Computed values

Within rMS-RPBEl, the Mg5Zr4(100) surface in I4/mmm (9.8 Å thick film) (remark: doubtful: it includes the strain energy of another functional's geometry) is found to have a γ_surf of 1.1 J/m^2.
Within DFT-PBEsol, the (10-10) surface of Mg3ZnAl3Ge2 in P-62m (11.7 Å film) is found to have a γ_surf of 0.9 J/m^2.